When ordered Mg₂Ge₀.₅Si₀.₅O₄ in I4̄, no. 82 is calculated with PBEsol, the a-axis lattice constant is 7.031 Å and the unit cell dimension c is 6.579 Å. When Ge substituting for Si in fluorite-type CoSi2 in Fm-3m (25% Ge) is calculated with PBEsol, the a-axis lattice constant is 5.373 Å, the ⟨d⟩ from the doped site to its 4 NNs is 2.350 Å and the atomic volume change ΔΩ/Ω_0 is 3.620 %. When the Mo_Re defect in TiReSi in P31m, no. 157 (1 out of 9) is calculated with PBEsol, the a-axis lattice constant is 6.767 Å, the unit cell dimension c is 3.210 Å, the ⟨d⟩ from the doped site to its 4 NNs is 2.475 Å and the atomic volume change ΔΩ/Ω_0 is 0.462 %. When O substituting for N (next to 3 Hf and 3 Zr) in HfZr2N3 in P-3m1 (1 in 12) is calculated with PBEsol, the a-axis lattice constant is 3.205 Å, the unit cell dimension c is 7.871 Å, the ⟨d⟩ from the doped site to its 6 NNs is 2.324 Å and the atomic volume change ΔΩ/Ω_0 is 0.074 %. We ran PBE on Rb2PtCl3Br3 in R3m and found that its a-axis lattice constant is 7.454 Å, its unit cell dimension c is 18.15 Å, its ρ is 4.061 g/cm^3, its average nearest-neighbour interatomic distance is 2.705 Å and its mean bond length at the Rb site for 12-fold coordination is 3.726 Å. When Y₂CuGa₈ in Cmmm, no. 65 is calculated with r2SCAN, the a-axis lattice constant is 6.069 Å, the lattice parameter b is 6.083 Å and the unit cell dimension c is 10.90 Å. We ran PBEsol on the Cd_Al defect in Sc₂AlN₃ in P3̄m1, no. 164 (1 out of 4) and found that its a-axis lattice constant is 3.127 Å, its unit cell dimension c is 7.531 Å, its ⟨d⟩ from the doped site to its 6 NNs is 2.270 Å and its atomic volume change ΔΩ/Ω_0 is 3.845 %. We ran PBEsol on the Si_As defect in ordered Cs₀.₅K₀.₅AsF₆ in P1̄, no. 2 (25% Si doping) and found that its a-axis lattice constant is 5.057 Å, its lattice parameter b is 5.084 Å, its unit cell dimension c is 10.27 Å, its ⟨d⟩ from the doped site to its 6 NNs is 1.692 Å and its atomic volume change ΔΩ/Ω_0 is -0.755 %. When P substituting for Si (next to 4 Si) in Si3C in P-4m2 (under +1.2% of biaxial strain in the (001) plane, 3.33% P) is calculated with PBEsol, the a-axis lattice constant is 3.454 Å, the unit cell dimension c is 4.939 Å, the ⟨d⟩ from the doped site to its 4 NNs is 2.260 Å and the atomic volume change ΔΩ/Ω_0 is -0.618 %. When rock-salt LiCl in Fm-3m is calculated with PBE, the a-axis lattice constant is 5.142 Å, the ρ is 2.071 g/cm^3, the average nearest-neighbour interatomic distance is 2.571 Å and the shortest interatomic contact is 2.571 Å. Experimentally, it has a = 5.14 Å (rock-salt, 323 K, salt in PDMS foam, dry N2, partly dehydrated, in situ XRD) and a density of 2.05 g/cm³ (initial density of shock specimen). We ran PBE on Ni2Zn3Si in Fd-3m and found that its a-axis lattice constant is 10.74 Å. In the lab, Ni2Zn3Si (Fd-3m) shows a = 10.718 Å (eta (unfilled Ti2Ni type)). We ran PBEsol on GdLuO₃ in P3m1, no. 156 and found that its a-axis lattice constant is 3.618 Å and its unit cell dimension c is 5.746 Å.